Computed values

[r2SCAN meta-GGA] AgC₂SeSO₆F₆ (space group No. 1) (remark: doubtful: it includes the strain energy of another functional's geometry): mixing enthalpy with respect to P-1 AgC₂S₂O₆F₆ and P-1 AgC₂Se₂O₆F₆ = -0.335 meV per atom